Computed values

compound, space group, system, theory, remark, result
Zr3Ti3GeSi2, #189, -, DFT-PBEsol, -, lowest optical phonon frequency at Γ (imaginary shown as negative) 146.0 1/cm
CeH2P2O6, #164, -, DFT-PBEsol, -, calculated direct band gap 1.645 eV
RuCd2C6N6, P-31m, "Se substituting for N, 1 in 18", r2SCAN+D3(BJ)-ATM, doubtful: the cell isn't fully relaxed, ΔE_sub 3.37 eV
CdHg2STe2, Cmc21, "(100) surface, 13.3 Å film", DFT (LDA), doubtful: it includes the strain energy of another functional's geometry, surface energy per unit area 0.24 J m-2
Ba4Sn3O10, #139, "gallium-for-tin substitution (Ga(Sn)) (site 1 of 2), site fraction 1/6", DFT (r2SCAN), -, M_tot per cell 1 μ_B; maximum local spin moment 0.123 μ_B
CsVCl6, #12, -, PET-OMAD-S (machine-learned potential), without LO-TO splitting, top zone-centre optical mode 343 1/cm
ordered LiNbSe1.5S0.5, #156, "titanium-for-niobium substitution (Ti(Nb)) (next to 3 S and 3 Se), site fraction 1/8", DFT (r2SCAN), -, a-axis length 3.493 Å; lattice constant c 13.34 Å; average nearest-neighbor distance at the 6-coordinate dopant site 2.543 Å; volumetric strain based on volume per atom 0.028 %
Na2MnTeO6, #146, "chromium-for-manganese substitution (Cr(Mn)), site fraction 1/4", DFT (r2SCAN), -, M_tot per cell 11 μ_B; maximum local spin moment 2.641 μ_B